Simulation summary

| Compound | Space group | System | Functional | Remark | Result |
|---|---|---|---|---|---|
| Ge3Se2Te | P21/m, monoclinic | (010)-oriented surface, t_film = 6.1 Å | HISS | - | computed bandgap 0.81 eV |
| TiTa2NbMo4 | R-3m, rhombohedral | neutral titanium on the tantalum site (Ti_{Ta}), 32-atom cell, μi = μi(pure element) | DFT (r2SCAN) | - | formation enthalpy 0.41 eV |
| InGa2AlAs4 | Pmm2 | neutral Ga vacancy (site 1 of 2), 32-atom cell | DFT (r2SCAN) | - | avg. 1NN radial relaxation around the defect (+ outward, − inward) -0.165 Å; largest atomic shift in the host crystal 0.277 Å |
| Sr4IrO6 | R-3c, rhombohedral | lead-on-iridium substitution (Pb_{Ir}), 1/4 substitution | DFT-PBEsol | - | ΔE_sub 0.26 eV |
| PdAl3 | Pnma | (100) surface, 6.7 Å film | BEEF-vdW | - | DOS near EF (about ±0.2 eV) 0.207 states/eV per atom |
| Hf2AlSi2 | Immm, orthorhombic | (100)-oriented surface, t_film = 3.8 Å | hybrid DFT (HSE06) | doubtful: the cells may differ in a second way, such as a distortion that only some of them made, so their differences needn't come from the stated change | DOS near EF (about ±0.2 eV) 0.519 states/eV per atom |
| NaRaIrH6 | F-43m, cubic | - | HISS+SOC | - | computed bandgap 4.71 eV |
| ordered GaSe0.25S0.75 | C2/m, monoclinic | 2D slab, thickness 1 layer | rVV10 | - | computed Eg (direct) 1.992 eV |
| Sn3S4Se2 | - | P substituting for Se in a sheet, 25% P | PBEsol+D3 | doubtful | vacuum work function 6.26 eV |
| Ni3AuC | R-3m | - | SevenNet-0 (machine-learned potential) | - | atomic volume 11.4 Å3/atom |
| NbV3O10 | P1 | - | mBEEF | doubtful | harmonic average of the effective mass of holes over crystal directions 2.299 m₀ |
| InBiO4 | Cmmm, orthorhombic | (010)-oriented surface, t_film = 10.6 Å | DFT (r2SCAN) | - | surface formation energy 0.67 J m⁻² |
| Nb4GeSe8 | C2/m, monoclinic | - | r²SCAN+SOC | - | DOS near EF (about ±0.4 eV) 0.487 states/eV per atom |
| MgZnGeO4 | Cm | - | SevenNet-0+D3(BJ) (machine-learned potential) | - | K0 97 GPa |
| Ta2PTe7I2 | P1, triclinic | close dopant pair | r²SCAN+D3(BJ) | - | lattice constant a 9.197 Å; cell length b 9.251 Å; lattice parameter c 9.660 Å; shortest P–P distance 2.164 Å |
| CsLiPbSe2 | C2/m | (001) surface, 9.8 Å film | DFT (r2SCAN) | - | CBM depth below vacuum 2.05 eV |